* polar orthorhombic (Pca2_1) Hf₀.₅Zr₀.₅O₂, V on 12.5% of cation sites, compensating cation vacancies on 3.12% of cation sites, zero pressure, one Zr₁₄Hf₁₃V₄O₆₄ SQS: HSE (remark: not checked against measurements; the polar phase is strongly distorted) a 5.385 Å, lattice constant b 4.991 Å, cell parameter c 5.084 Å
* wurtzite-type AlN with magnesium substituted on 16.7% and tantalum on 8.33% of the cation sites, (0001) film, +3% epitaxial strain, one Al₃₆Mg₈Ta₄N₄₈ SQS supercell: r²SCAN+rVV10 (remark: not checked against measurements) a 3.275 Å, cell parameter c 4.886 Å